First-principles data

| compound | space group | functional | remark | energy of formation [eV/atom] |
|---|---|---|---|---|
| SrCo2P2O8 | P-1 | PBE+U | - | -2.59 |
| TiZr2O6 | P-3m1 | DFT (r2SCAN) | - | -3.51 |
| Ag11CuSn4 | Fmm2 | r²SCAN+SOC | doubtful: it includes the strain energy of another functional's geometry | 0.04 |
| Mg2EuYNi8 | R3m | PBE+U | - | -0.26 |
| In2GaAl3Sb6 | Cm | DFT (PBE) | - | -0.14 |
| Sc2GaAlO6 | P-6m2 | DFT (r2SCAN) | - | -3.30 |
| KCd4As3 | R-3m | DFT-LDA | doubtful: it includes the strain energy of another functional's geometry | -0.20 |
| MoPb2 | P6222 | DFT (r2SCAN) | - | 0.70 |